Computed values

When tetragonal magnesium aluminum silicide (MgAlSi) (space group #129) is calculated with DFT-r2SCAN, the width of the hyperbolic region is 0.00 eV and the interband ε$_2$ averaged over 800–2500 nm is 28.